Computed values

Compound & Symmetry & Case & Functional & Result \\
\hline
RaInPbH & Pmn2₁ & - & r2SCAN+rVV10 & mass density 7.95 g/cm³; energy above the convex hull of competing phases 38 meV per atom; cohesive energy 2.90 eV/atom \\
SrGe₂P₂ & P4₂mc & start: r²SCAN & GW (G₀W₀@r2SCAN) & calculated band gap 1.27 eV \\
CoNbO₄ & I4₁md & - & r2SCAN+U & modulus of elasticity in shear 111 GPa; Young's modulus E 288 GPa \\
Na3H3TeSe2 & P3m1 & - & r2SCAN+rVV10 & magnetization M 0.00 Bohr magnetons per atom \\
AgInP2Se6 & R3 & - & rev-vdW-DF2 & mass density 5.15 g/cm³; energy above the convex hull of competing phases -41 meV per atom \\
SbSeCl & Pnma & - & optB86b-vdW & mass density 4.81 g/cm³ \\
LiTc3Pt2 & P-6m2 & - & r2SCAN & mass density 13.42 g/cm³; energy above the convex hull of competing phases 205 meV per atom; cohesive energy 5.50 eV/atom; N(EF) 0.88 per eV per atom \\
ScNi2Si2 & I4/mmm & - & isotropic Eliashberg theory in PBEsol & Tc (isotropic Migdal–Eliashberg) 0.0 K \\